DFT-PBEsol gives HfNi4Cu (space group F-43m) (on the lattice of TaNi4Cu) a DOS near E$_F$ (about ±0.2 eV) of 0.604 states/eV per atom, a Drude plasma energy ħω_p averaged over directions of 3.874 eV and a direction-averaged ρλ of 11.53 10⁻¹⁶ Ω m².